Calculated properties

formula; symmetry; functional; bulk modulus [GPa]
TiAl₂B₆; P6/mmm; r2SCAN meta-GGA; 214
LiTiO₂; Pmc2₁; r2SCAN meta-GGA; 134